Compound; Functional; Differential O adsorption energy from 1/2 to 1 ML [eV]
oxygen on a monolayer of W on Mo on W(110) at +1% strain; RPA (VASP, cutoff ev: 550, free layers: 2, layers: 4); -3.69